First-principles data

- AlAuNbTi (Pmmm): r2SCAN log moment slope with log volume 4.22, hydrostatic bulk modulus 151 GPa